Calculated properties

Crystal & Symmetry & System & Method & Result \\
\hline
orthorhombic Ti2Ta2SeS & Imma & - & rVV10 & bulk modulus 68 GPa \\
Co3Ni & Pm-3m & - & PBEsol & net spin moment 1.4 μB/atom \\
tetragonal ScW & P4/nmm & at the lattice parameters of TiW & r2SCAN & lowest optical-branch frequency at the BZ center (negative for an imaginary mode) 138.9 cm^-1; phonon-limited basal-plane resistivity at 300 K 11.79 μΩ cm; phonon-limited resistivity along the c axis at 300 K 25.02 μΩ cm; λe-ph 0.323; average distance an electron travels between collisions at 300 K 7.918 nm \\
trigonal KScSe2 & P-3m1 & - & r2SCAN & lowest optical-branch frequency at the BZ center (negative for an imaginary mode) 93.80 cm^-1; mean high-frequency relative permittivity 5.716; long-wavelength refractive index n∞ averaged over polarisation directions 2.391; ne − no -0.433 \\